{"compound": "phosphosilicate glass with one P to eight Si (modelled as Si32P4O74)", "system": "reaction P-O + HF → P-F + H-O of one molecule with one P-O bond, at one 1.59 Å bond picked for a low product, with the attacked P bonded to 4 O, and the leaving O to 2 P at an angle of 132° to the bond, at the transition state", "method": "r2SCAN+rVV10", "remark": "the glass is a bond-switching model; other bonds change too; the highest of 2 saddles; the H passes by way of another atom; a higher saddle may lie on the way", "distance from the attacked P to the leaving O [Å]": 2.54, "distance from the attacked P to the molecule's F [Å]": 1.52, "distance from the molecule's F to the transferred H [Å]": 2.77, "distance from the leaving O to the transferred H [Å]": 1.71}
{"compound": "gaseous TaO2Br⁻", "system": "doublet, anion of: bromodioxotantalum", "method": "ωB97X-D3(BJ)", "Ta-O distance (center to ligand) [Å]": 1.760, "Ta-Br distance [Å]": 2.557, "Br-Ta-O angle [degrees]": 119, "O-Ta-O angle [degrees]": 112}